Computed values

When MgZn3S2Te2 in Pm is calculated with GW (G0W0@r2SCAN), the calculated bandgap energy is 2.03 eV.